Computed values

crystal  space group  system  functional  work function [eV]
InHf4S8 (0001) surface  R-3m, rhombohedral  -  r²SCAN+rVV10  4.1
ZrVTc2  Fm-3m  (311) surface  r2SCAN  3.7
V2Mo13 (113) surface  P-1, triclinic  -  r2SCAN  4.5
RbCuTe2  P4/nmm  (113) surface  r²SCAN+rVV10  3.7